DFT results

compound	system	functional	remark	result
CH3 adsorbed on the Rh (211) facet	-	rev-vdW-DF2	-	adsorption-induced change in zero-point energy 0.11 eV; net QTAIM charge on the adsorbate -0.17 e; Δφ on adsorption at 1.07 nm² per adsorbate -0.23 eV; largest harmonic frequency of the adsorbed species 3018 cm-1
atomic N on AlN(0001) with three NH2 and one NH3 per four top Al atoms	surface coverage 1.00 /nm²	r2SCAN+rVV10	the slab has an unscreened polarization field; at best metastable, as a reacted form is lower in r2SCAN+rVV10	shortest bond from adsorbate N to surface N 1.41 Å; shortest H···N hydrogen-bond distance (surface N-H donor) 1.85 Å
H interstitial in an amorphous Ga-Zn mixed oxide (Ga:Zn = 1:5 by moles of metal)	150-atom cell, configuration 2	HSE06 + transition-state theory with r2SCAN prefactors	a learned potential made the glass; the activation energy is too high, to judge by measurements	common logarithm of the defect's diffusion coefficient in cm² s⁻¹, charge state +1, 100 °C -18.3; common logarithm of the defect's diffusion coefficient in cm² s⁻¹, charge state +1, 200 °C -14.7; common logarithm of the defect's diffusion coefficient in cm² s⁻¹, charge state +1, 300 °C -12.4; common logarithm of the defect's diffusion coefficient in cm² s⁻¹, charge state +1, 400 °C -10.7
AlMe2Cl adsorbed on bare Al(111)	coverage 0.91 per nm², intact	vdW-DF2	the same calculation in r2SCAN+rVV10 missed its lab check; counts from the monomer, though the vapour can be largely dimers	adsorption energy (negative if bound) -0.60 eV